Calculated properties

At the r²SCAN with semicore states level, a Zn atom (bonded to 4 O at 1.89 to 2.11 Å) in underdense amorphous InGaZnO4 of density 4.75 g/cm³ (pristine structure from quench run 4) (remark: such values missed their lab check; a learned potential made the glass) shows a ⁶⁷Zn NQCC (C_Q) of -31.5 MHz.